First-principles data

- rhombohedral PtCu₆ in No. 148, fixed NiCu₆ cell: DFT-PBEsol B0 257 GPa
- rhombohedral Pt₅Ag₃ in No. 166: MACE-MPA-0 (machine-learned potential) B0 182 GPa
- monoclinic Al₂TaC₂ in No. 12, C2/m-type ordering: DFT-PBEsol B0 188 GPa
- hexagonal CeMn₃B₂ in No. 191: PET-OMat-S (machine-learned potential) B0 151 GPa
- orthorhombic SrAuO₂ in No. 65: SevenNet-0 (machine-learned potential) B0 89 GPa
- tetragonal Cr₃Pt₅ in No. 123: DFT (r2SCAN) B0 204 GPa
- orthorhombic LiGe₂P₃ in No. 44: DFT (r2SCAN) B0 60 GPa
- tetragonal Ni₄SnSb in No. 99: SevenNet-l3i5 (machine-learned potential) B0 129 GPa
- monoclinic Ru₂Ta₂C₃ in No. 12, fixed Cr₂Ta₂C₃ cell: DFT-PBEsol B0 378 GPa
- monoclinic CuPd₄Se in No. 12: DFT-PBEsol B0 169 GPa
- TiPt3Li2 in Cmmm: hybrid DFT (HSE06) B0 146 GPa
- trigonal CsGeBiCl₆ in No. 149: DFT-PBEsol B0 13 GPa
- monoclinic La₄SnPTe₂ in No. 10: SevenNet-0 (machine-learned potential) B0 56 GPa
- monoclinic Zr₂Hf₂Ge₃ in No. 12: PET-OMAD-S (machine-learned potential) B0 94 GPa
- rhombohedral zinc hexafluorostannate (ZnSnF₆) in No. 148: BLYP B0 39 GPa
- tetragonal Mg₃Lu₄Al in No. 123: SevenNet-0 (machine-learned potential) B0 48 GPa
- hexagonal SrCu in No. 194: DFT (r2SCAN) B0 26 GPa
- trigonal Ti₃PdPt₂Si₃ in No. 156: MACE-MPA-0 (machine-learned potential) B0 123 GPa
- trigonal InGa₅P₂As₄ in No. 156: MACE-MPA-0 (machine-learned potential) B0 66 GPa
- trigonal Ca₃Cu₂Cd₂P₄ in No. 164, fixed Ca₃Cu₂Zn₂P₄ cell: DFT (r2SCAN) B0 97 GPa
- monoclinic In₂Al₃P₄Sb in No. 8: PET-MAD-S 1.6 (machine-learned potential) B0 67 GPa
- LaSi3 in Pm-3m: MACE-MPA-0 (machine-learned potential) B0 83 GPa
- rhombohedral tantalum diselenide (TaSe₂) in No. 166: rVV10 B0 42 GPa; vs expt.: TaSe2 (phase not stated): bulk modulus 44 GPa
- Mg2NiLi in Fm-3m: HSE12s B0 54 GPa